According to MACE-MPA-0+D3(BJ) (machine-learned potential), Hf2PtS4Se2 (P3m1) (remark: without LO-TO splitting) has a top optical phonon of 323 cm-1.

At the LDA+U level, orthorhombic Pb₂Hg₂MgS₅ (Imm2, no. 44) shows a volume of 27.4 Å³/atom.